Simulation summary

## amorphous As11Se61Te28
r2SCAN with HSE06's shift results
calculated band gap energy by the Tauc method: 1.114 eV
real part of the refractive index at 1550 nm: 3.165

## a-Ge8Se60Te32
r2SCAN with HSE06's shift results
calculated band gap energy by the Tauc method: 1.150 eV
real part of the refractive index at 1550 nm: 3.102

## amorphous Sb48Te35Se17
r2SCAN with HSE06's shift results
remark: a learned potential made the glass; this method failed a lab check: Tauc gap, between like materials
calculated band gap energy by the Tauc method: 0.659 eV

## amorphous Ge26As19Sb14Se41
r2SCAN with HSE06's shift results
remark: a learned potential made the glass; this method failed a lab check: Tauc gap, between like materials
calculated band gap energy by the Tauc method: 0.947 eV

## a-Ge9Sb40Te51
r2SCAN with HSE06's shift results
remark: a learned potential made the glass; this method failed a lab check: Tauc gap, between like materials
calculated band gap energy by the Tauc method: 0.584 eV

## a-Sb18Se6Te76
r2SCAN with HSE06's shift results
calculated band gap energy by the Tauc method: 0.796 eV
real part of the refractive index at 1550 nm: 4.511

## a-As14Sb16Se70
r2SCAN with HSE06's shift results
calculated band gap energy by the Tauc method: 1.591 eV
real part of the refractive index at 1550 nm: 2.843

## a-Si0.86La0.14OxNy (N/(N+O) = 0.62)
r2SCAN+U with HSE06's shift results
remark: a learned potential made the glass
calculated band gap energy by the Tauc method: 4.427 eV
real part of the refractive index at 633 nm: 1.936

## a-Ge35Sb5Te60
r2SCAN with HSE06's shift results
remark: a learned potential made the glass; this method failed a lab check: Tauc gap, between like materials
calculated band gap energy by the Tauc method: 0.430 eV

## a-As40Se21Te39
r2SCAN with HSE06's shift results
remark: a learned potential made the glass; this method failed a lab check: Tauc gap, between like materials
calculated band gap energy by the Tauc method: 0.905 eV

## amorphous Sb57Ge8S35
r2SCAN with HSE06's shift results
remark: a learned potential made the glass; this method failed a lab check: Tauc gap, between like materials
calculated band gap energy by the Tauc method: 0.544 eV

## a-Ge31Sb33Se36
r2SCAN with HSE06's shift results
remark: a learned potential made the glass; this method failed a lab check: Tauc gap, between like materials
calculated band gap energy by the Tauc method: 0.497 eV